DFT results

Formula & Space group & Method & V/N [Å³ per atom] \\
\hline
Cs3Bi2I6Cl3 & P-3m1, trigonal & HSEsol & 41.4 \\